Calculated properties

formula & space group & case & functional & result \\
\hline
TaW$_{2}$MoP$_{4}$ & P$\bar{6}$m2 & point defect S$_{\mathrm{P}}$ (next to 3 Ta and 3 W), 1 in 16 & HSE06 hybrid DFT & DOS near E$_{F}$ (about ±0.4 eV) 0.328 states/eV per atom \\
La$_{3}$Pd$_{2}$NiSn$_{3}$ & P31m & point defect Ga$_{\mathrm{Sn}}$, 1 in 9 & DFT (PBEsol) & DOS near E$_{F}$ (about ±0.4 eV) 0.407 states/eV per atom \\
BaCuBiSe$_{3}$ & P2$_{1}$/m & - & HSE06 hybrid DFT & calculated smallest direct gap 1.512 eV \\
Mn2GeBr6 & C2/m & sheet, 1 layer & r2SCAN+rVV10 & hole eff. mass (directional harmonic avg.) 1.277 m₀; largest on-site spin moment 4.609 Bohr magnetons \\
CaCdPb(10$\bar{1}$0) slab & P$\bar{6}$2m & 13.3 Å film & r2SCAN meta-GGA & WF 3.09 eV \\
Pd$_{3}$Te & - & (110) film, about 14 Å thick & r2SCAN meta-GGA & WF 4.56 eV \\
neodymium oxysulfide(11$\bar{2}$0) slab & P$\bar{3}$m1 & 3.9 Å film & PBEsol+SOC & EA 3.23 eV \\
SrTlSCl & R3m & point defect V$_{\mathrm{Cl}}$[0], 28-atom cell & r2SCAN+rVV10 & cell spin magnetic moment 1 Bohr magnetons; largest on-site spin moment 0.031 Bohr magnetons \\